Computed values

At the r2SCAN+rVV10 level, the etch step (*Si)2(*SiH)SnH + H2O2(g) → (*Si)(*SiH)SnH(OH) + *Si(OH) (H2O2 breaking the Sn-Si back bond; Sn in place of the reacting Si atom) on H-terminated Si(100)-(2×1) (one H per dimer atom) (1.18 nm² surface cell) shows a Δμ$_⊥$ per cell (initial surface → adsorbed products, outward positive) of -0.03 e Å.

According to r2SCAN+rVV10, the reaction Mg-O-H* + SiCl4 → Mg-O-SiCl3* + HCl (next cycle's ligand exchange; following O-H* + MgCp2 → O-Mg(C5H5)* + CpH and then O-Mg(C5H5)* + H2O → O-Mg(OH)* + CpH; the grafted Mg is bonded to two O and one OH of the surface) on α-cristobalite SiO$_2$(101) with a single-silanol density of 4.9 nm⁻² (1.63 nm² supercell) (remark: the starting surface has a lower form) has a change in outward dipole moment per cell from the pre-reaction to the post-reaction surface (any gaseous product removed) of -0.19 e Å.